DFT results

According to r2SCAN+rVV10, tetragonal (P42/nmc) Hf0.5Zr0.5O2 with Ca on 6.25% of the cation sites and Ta on 12.5% of the cation sites (stress-free, one quasi-random Hf13Zr13Ta4Ca2O64 cell) (remark: the tetragonal cell is distorted, and is tetragonal only on average) has a CN_eff(Ta) of 5.5, an average bond length of Ta of 1.978 Å, a CN_eff(Hf) of 6.3, an average bond length of Hf of 2.119 Å, a CN_eff(Zr) of 6.3 and an average bond length of Zr of 2.135 Å.
At the RPBE on rescaled r2SCAN geometries level, interstitial chlorine (Cl_i) in MoSi2 [I4/mmm, no. 139] (under 1 bar of Cl2, if no compound forms) (remark: not checked against measurements) shows a base-10 logarithm of the solid solubility of chlorine at 100 °C in atoms per matrix atom of -113.4, a base-10 logarithm of the solid solubility of chlorine at 400 °C in atoms per matrix atom of -65.0 and a base-10 logarithm of the solid solubility of chlorine at 800 °C in atoms per matrix atom of -42.4.
At the r2SCAN+rVV10 level, Janus monolayer SiGeTe2 of SnS type with Si–Te in the top sublayer and Ge–Te in the bottom sublayer (in a form with no polar shift, on its own relaxed lattice) (remark: not checked against measurements; the gap closes away from the polar form, so it's sensitive to the k-mesh; the gap closes, so it's sensitive to the k-mesh) shows a total energy with respect to the polar structure of 86.69 meV per 4-atom cell.
According to DFT (r2SCAN), substitutional S solute on the Ru site at a coherent (111) twin boundary in Ru [Fm-3m, no. 225] (remark: this method missed its lab check; the reference site may not be converged; a lower structure may be missing) has a Δγ per 1% of sites (dilute random solution estimate) of 13.7 mJ/m².